Simulation summary

Q: What does PBEsol+U give for cobalt on the copper site (site 2 of 2) in Cu$_{2}$NiSnO$_{4}$ (P2/m, no. 10) (Co doping level: 12.5%)?
A: The net magnetic moment of the simulation cell (spin only) is 10 μ_B and the maximum spin magnetic moment on a single atom is 2.088 μ_B.

Q: What does HISS+SOC give for In$_{3}$GaAs$_{4}$(11$\bar{2}$0) surface (P3m1, no. 156) (film thickness 4.2 Å)?
A: The valence band maximum below the vacuum level is 5.99 eV.

Q: What does GGA-PBEsol give for CuCd$_{2}$GaS$_{4}$(010) surface (Cm, no. 8) (film thickness 9.7 Å)?
A: The surface energy is 0.35 J/m².

Q: What does r2SCAN+rVV10 give for a neutral nickel antisite on the aluminum site (next to 2 Al, 8 Cu and 2 Ti) in TiNiCu$_{4}$Al$_{2}$ (Pmmm, no. 47) (supercell size: 32 atoms, reference: pure elements)?
A: The ΔE$_{f}$ is 0.05 eV.

Task: estimate the GGA-PBEsol result for Ti$_{2}$RhNiSb$_{2}$ (R3m, no. 160).
Answer: formation energy from the elements -0.67 eV atom⁻¹

Task: estimate the LDA result for zinc at a substitutional site (site 1 of 2) in graphite (carbon) (P6$_{3}$/mmc, no. 194) (1/48 substitution) (remark: doubtful: the moment doesn't fit the electron count, so bands are partly filled on this k-mesh).
Answer: net magnetic moment of the simulation cell (spin only) 1.417 μ_B and maximum spin magnetic moment on a single atom 0.258 μ_B

Task: estimate the GGA-PBEsol result for In$_{3}$NP$_{2}$(110) surface (Cmc2$_{1}$, no. 36) (film thickness 11.5 Å).
Answer: electron affinity (EA) 4.48 eV

Task: estimate the MS0 result for a neutral Ca vacancy in Ca2Pt4Zn3Ga (P-4m2) (30-atom cell).
Answer: electronic density of states near the Fermi level (within about 0.4 eV) 0.305 states/eV per atom

Task: estimate the MVS result for NaAlSe$_{2}$(110) surface (I$\bar{4}$2d, no. 122) (film thickness 7.0 Å).
Answer: valence band maximum below the vacuum level 5.86 eV

Task: estimate the LDA result for a neutral zinc vacancy (site 3 of 3) in Cd$_{5}$Zn$_{3}$SSe$_{7}$ (R3m, no. 160) (supercell size: 48 atoms, reference: pure elements) (remark: doubtful: it includes the strain energy of another functional's geometry).
Answer: ΔE$_{f}$ 3.52 eV

Q: What does rMS-RPBEl give for strontium triarsenide (SrAs$_{3}$) (C2/m, no. 12)?
A: The electronic density of states near the Fermi level (within about 0.4 eV) is 0.102 states/eV per atom.

Task: estimate the GGA-PBEsol result for bismuth on the antimony site in MgPt$_{7}$Sb$_{2}$P$_{2}$ (C2/m, no. 12) (1/8 substitution).
Answer: energy of substitution 0.28 eV

Task: estimate the GGA-PBEsol result for Zn2ZrTi2SnO10 (Cm) (remark: doubtful).
Answer: electron effective mass m* 3.85 mₑ

Task: estimate the GGA-PBEsol result for HfTi$_{6}$Sn$_{4}$(10$\bar{1}$1) surface (R$\bar{3}$m, no. 166) (film thickness 14.3 Å).
Answer: electronic density of states near the Fermi level (within about 0.2 eV) 1.031 states/eV per atom

Q: What does HSE give for Ir$_{2}$PdGa$_{3}$(101) surface (P4/mmm, no. 123) (film thickness 14.0 Å) (remark: doubtful: it includes the strain energy of another functional's geometry)?
A: The surface energy is 1.83 J/m².

Task: estimate the TASK result for a 2D form of Hf$_{3}$TiS$_{2}$Se$_{6}$ (C2, no. 5) (2-layer).
Answer: calculated direct band gap 0.843 eV

Task: estimate the HSE result for Ru substituting for Ir in ZrTaIr2 (P4/mmm) (1 in 16).
Answer: energy of substitution 0.24 eV

Task: estimate the r2SCAN+D3(BJ) result for Au substituting for Cu in Mg4CuO5 (I4/mmm) (1 in 5) (remark: doubtful: it includes the strain energy of another functional's geometry).
Answer: energy of substitution 3.10 eV

Q: What does r²SCAN give for a neutral nickel vacancy in Rh$_{7}$Ni (Fm$\bar{3}$m, no. 225) (supercell size: 32 atoms)?
A: The average outward displacement of the defect's nearest neighbors is -0.013 Å and the largest atomic shift in the host crystal is 0.013 Å.

Task: estimate the MS-PBEl result for the (11-20) surface of HgP2 (Cm) (6.7 Å film) (remark: doubtful: it includes the strain energy of another functional's geometry).
Answer: surface energy 0.30 J/m²

Q: What does r²SCAN give for Pb substituting for Al (next to 6 Al, 5 Pt and 2 Rh) in RhPt3Al4 (R3) (1 in 16)?
A: The lattice parameter along the a axis is 6.928 Å, the unit-cell edge length c is 8.463 Å, the mean dopant–neighbour distance over the 13 closest atoms is 2.899 Å and the relative change in volume per atom is 2.422 %.

Q: What does HSE give for the (11-20) surface of Sc4GaGeC2 (P-6m2) (4.9 Å film)?
A: The calculated energy band gap is 0.00 eV.

Q: What does HISS give for chalcopyrite copper aluminum diselenide (I$\bar{4}$2d, no. 122)?
A: The calculated largest gap near E$_{F}$ is 2.829 eV and the calculated HOMO-LUMO energy gap ΔE$_{HL}$ is 2.829 eV.
As measured, CuAlSe2 (I-42d) has a band gap of 2.67 eV (chalcopyrite).

Q: What does r²SCAN give for MnGaGe(001) surface (I4/mmm, no. 139) (film thickness 17.2 Å)?
A: The electronic density of states near the Fermi level (within about 0.2 eV) is 0.456 states/eV per atom, the spin polarisation near the Fermi level is -18.72 % and the maximum spin magnetic moment on a single atom is 3.594 μ_B.